First-principles data

CuPt-ordered GaInSb$_{2}$, $\mathrm{Hg_{In}}$, site fraction 1/7; PBE; substitution energy 0.67 eV
stishovite (SiO2) (space group P42/mnm), Ge substituting for Si, 1 in 8; PBE+D3(BJ) (remark: doubtful: it includes the strain energy of another functional's geometry); substitution energy 3.78 eV
trigonal MoWSeTe$_{3}$ (space group P3m1), $\mathrm{I_{Te}}$ (site 2 of 3), site fraction 1/12; rev-vdW-DF2; substitution energy 0.73 eV
trigonal GaIn$_{3}$Se$_{2}$S$_{2}$ (space group P3m1), $\mathrm{Pb_{Ga}}$, -3% (0001) epitaxial strain, dopant fraction 1/4; PBE+D3 (remark: doubtful: it includes the strain energy of another functional's geometry); substitution energy 1.50 eV